First-principles data

LAK on r²SCAN geometries gives a Zn atom (bonded to 4 O at 1.89 to 2.04 Å) in a-Ga-Zn-O (cation ratio Ga:Zn = 1:1) (sample 4, generated by quenching, no defect introduced) (remark: such values missed their lab check; a learned potential made the glass) a ⁶⁷Zn NMR quadrupolar coupling parameter C_Q of 13.7 MHz. r²SCAN gives a Zn atom (bonded to 4 O; 3.80 Å from the defect) at an O vacancy (charge +2; the missing O was bonded to 1 In, 1 Ga and 2 Zn; nearest metals Zn at 2.6 Å, In at 2.6 Å, Ga at 2.7 Å, Zn at 2.8 Å and Ga at 3.2 Å) in amorphous oxide with a metal composition of In:Ga:Zn = 1:1:4 (remark: such values missed their lab check; a learned potential made the glass) a ⁶⁷Zn NMR quadrupolar coupling parameter C_Q of 29.9 MHz and a η_Q of 0.27. HSE06 on r²SCAN geometries gives a Zn atom (bonded to 4 O; 2.37 Å from the defect) at interstitial H (charge -1; as a hydroxyl; nearest metals Zn at 2.4 Å, In at 2.6 Å, In at 2.7 Å, Zn at 2.8 Å and In at 2.9 Å) in amorphous In-Zn oxide (In:Zn = 2:1) (remark: such values missed their lab check; a learned potential made the glass; it may ionize in a larger cell; metals trap two of the electrons, and in HSE06 such forms are almost never as stable as charge +1; includes a lasting rearrangement of the glass) a ⁶⁷Zn NMR quadrupolar coupling parameter C_Q of 19.2 MHz. r²SCAN gives a Zn atom (bonded to 4 O; 3.60 Å from the defect) at interstitial H (charge +1; as a hydroxyl; nearest metals Ga at 2.2 Å, Ga at 2.4 Å, Zn at 2.5 Å, Zn at 2.7 Å and Zn at 2.9 Å) in a-Ga-Zn-O (cation ratio Ga:Zn = 1:2) (remark: such values missed their lab check; a learned potential made the glass) a ⁶⁷Zn NMR quadrupolar coupling parameter C_Q of 26.8 MHz and a η_Q of 0.28.